Computed values

crystal	symmetry	method	single-crystal elastic constant C44 [GPa]	isotropic Poisson ratio (VRH)	speed of sound (longitudinal, polycrystalline) [km/s]	transverse sound velocity vt of the polycrystalline aggregate [km/s]	θD^el [K]
Pt3 Ta2	#139	PET-OMat-S (machine-learned potential)	108.5	0.310	4.285	2.249	295.3